First-principles data

[DFT-r2SCAN] Ti7ZrN8 (Fm-3m, no. 225), (100) slab, ZrTi3N4 termination above Ti4N4 and, on the other side, Ti4N4 termination above ZrTi3N4: mean surface energy = 1.46 J/m², mean tensile surface stress averaged over directions = 3.7 N/m